First-principles data

According to SCAN+rVV10, HfPt2Se4TeS (P1, triclinic) (remark: doubtful: it includes the strain energy of another functional's geometry) has a formation enthalpy of -0.8 eV atom⁻¹. According to PBEsol, CoPt6Ni5 (Cmmm, orthorhombic) has a formation enthalpy of -0.1 eV atom⁻¹. At the optPBE-vdW level, Sc2SbSe (Pnma) (remark: doubtful: it includes the strain energy of another functional's geometry) shows a formation enthalpy of -1.3 eV atom⁻¹. According to WC, Ba2PdGe (R3m, rhombohedral) (remark: doubtful: it includes the strain energy of another functional's geometry) has a formation enthalpy of -0.6 eV atom⁻¹. At the r²SCAN+rVV10 level, CoNb2Se6 (C2/m, monoclinic) shows a formation enthalpy of -0.7 eV atom⁻¹. At the HSE06 level, IrCoNi2Al4 (I4mm) (remark: doubtful: it includes the strain energy of another functional's geometry) shows a formation enthalpy of -0.7 eV atom⁻¹. At the r²SCAN-L level, Sc2Pd3Al (P-3m1, trigonal) (remark: doubtful: it includes the strain energy of another functional's geometry) shows a formation enthalpy of -0.9 eV atom⁻¹. At the HSE06+D3(BJ) level, a freestanding sheet of TeAsCl (P3m1, trigonal) (1L nanosheet) (remark: doubtful: it includes the strain energy of another functional's geometry) shows a formation enthalpy of -0.2 eV atom⁻¹. According to LDA, LaLuW3O12 (Cc) (remark: doubtful: it includes the strain energy of another functional's geometry) has a formation enthalpy of -3.0 eV atom⁻¹. At the PBEsol level, Y5GaGe3 (Cm, monoclinic) shows a formation enthalpy of -0.8 eV atom⁻¹. According to PET-MAD-S 1.6 (machine-learned potential), MoSi3C4 (Pmm2, orthorhombic) has a formation enthalpy of 0.0 eV atom⁻¹. At the PBEsol level, Sr2Ca4SeTe5 (C2/m, monoclinic) shows a formation enthalpy of -1.7 eV atom⁻¹. At the SCAN+rVV10 level, MgSn4Te5 (R-3m, rhombohedral) (remark: doubtful: it includes the strain energy of another functional's geometry) shows a formation enthalpy of -0.3 eV atom⁻¹. According to PET-OMat-S (machine-learned potential), BaMg2AuZn (I4mm, tetragonal) has a formation enthalpy of -0.4 eV atom⁻¹. At the r²SCAN+SOC level, LaZnSi (I-4m2, tetragonal) (remark: doubtful: it includes the strain energy of another functional's geometry) shows a formation enthalpy of -0.7 eV atom⁻¹. At the HSE06 level, V4AlSe8 (F-43m, cubic) (remark: doubtful: it includes the strain energy of another functional's geometry) shows a formation enthalpy of -1.0 eV atom⁻¹. According to r²SCAN+rVV10, V3Rh5 (Amm2, orthorhombic) has a formation enthalpy of -0.4 eV atom⁻¹. According to r2SCAN, MgY4Zn2Al (R-3m, rhombohedral) has a formation enthalpy of -0.3 eV atom⁻¹. According to vdW-DF2, ScCuSeS (Cm, monoclinic) has a formation enthalpy of -1.3 eV atom⁻¹. At the PBEsol level, La3Rh2Ga3 (P-62m) shows a formation enthalpy of -0.6 eV atom⁻¹. At the HSE06 level, HfNbNiSi2 (C2/m, monoclinic) (remark: doubtful: it includes the strain energy of another functional's geometry) shows a formation enthalpy of -0.9 eV atom⁻¹. According to HSE06, LaScPd2 (P4/mmm, tetragonal) (remark: doubtful: it includes the strain energy of another functional's geometry) has a formation enthalpy of -0.9 eV atom⁻¹. According to rVV10, ZrMo2Se4Te2 (Cm, monoclinic) has a formation enthalpy of -0.6 eV atom⁻¹. At the SevenNet-0 (machine-learned potential) level, VIrCoAl (F-43m, cubic) shows a formation enthalpy of -0.6 eV atom⁻¹.